First-principles data

hexagonal Ti₄AlC₃ (P6₃/mmc, No. 194) by hybrid DFT (HSE06) -> density of states within about 0.4 eV of the Fermi level 0.203 states/eV per atom
tetragonal Ca₂RhAgN (P4/mmm, No. 123), neutral Ag-on-Rh antisite (Ag_Rh), supercell of 30 atoms by DFT (PBEsol) -> density of states within about 0.4 eV of the Fermi level 0.386 states/eV per atom